Computed values

PBE predicts that ordered Ba1.5Sr0.5Sb (Immm) has a ΔE_f of -0.87 eV per atom. WC gives Co2Pd2BiSbAs2 (Pmm2) (2 + 2 superlattice) (remark: doubtful: it includes the strain energy of another functional's geometry) a ΔE_f of -0.16 eV per atom. r²SCAN gives a two-dimensional structure of Bi2SeTe2 (remark: doubtful: it includes the strain energy of another functional's geometry) a ΔE_f of -0.32 eV per atom. optB88-vdW gives GeS3SeSn (P3m1) (1:1 superlattice) a ΔE_f of -0.29 eV per atom.